- SrCd in Pm-3m: PBEsol density of states within about 0.2 eV of the Fermi level 0.684 states/eV per atom, mean Fermi velocity 5.798 10⁵ m/s